Computed values

Q: What does PET-OMat-S (machine-learned potential) give for a Ti-for-Ta substitution (Ti_{Ta}) (site 2 of 4) in Ta7Mo (space group No. 10) (1 out of 28)?
A: The substitution energy is 0.1 eV.

Q: What does optB88-vdW give for a (110) slab of HfZr2TiN4 (space group No. 99) (6.7 Å slab) (remark: doubtful: it includes the strain energy of another functional's geometry)?
A: The surface energy is 1.7 J/m².

Task: estimate the HSE result for a (100) slab of Mg3ZnO4 (space group No. 129) (7.5 Å slab).
Answer: theoretical smallest direct gap 2.470 eV

Q: What does HSE give for Ti5Al (space group Cmmm)?
A: The theoretical band gap is 0.0 eV.

Q: What does HSE give for Ti substituting for Hf in HfNiCuIn (space group F-43m) (1 in 8)?
A: The density of states within about 0.4 eV of the Fermi level is 0.274 states/eV per atom.

Q: What does GGA-PBEsol give for a (010) slab of LiP (space group No. 14) (7.4 Å slab)?
A: The work function is 4.3 eV.

Task: estimate the r²SCAN result for SrPdP (space group No. 198).
Answer: formation energy -1.1 eV per atom

Task: estimate the GGA-PBEsol result for a neutral Fe vacancy (next to 8 Fe) in Fe5GaAl2 (space group I4/mmm) (32-atom cell).
Answer: density of states within about 0.4 eV of the Fermi level 0.919 states/eV per atom, spin polarisation near the Fermi level -33.63 %, net spin moment of the cell 24.78 μB and largest spin moment on one atom 2.364 μB

Q: What does HSE06@PBE give for a (10-10) slab of alpha-LiIO3 (9.4 Å slab)?
A: The electron affinity is 2.3 eV.

Q: What does HSE06+D3(BJ) give for a sheet of Ga2SeS (space group P2/m) (2 layers)?
A: The electron effective mass is 0.20 electron masses.

Task: estimate the HSE result for a neutral Ge vacancy in SrRh2SiGe (space group I4mm) (25-atom cell).
Answer: density of states within about 0.4 eV of the Fermi level 0.302 states/eV per atom

Task: estimate the r²SCAN result for a Se-for-S substitution (Se_{S}) in KNa2PO3S (space group No. 8) (1 out of 4).
Answer: theoretical widest gap near the Fermi level 4.467 eV and theoretical gap between filled and empty levels 4.467 eV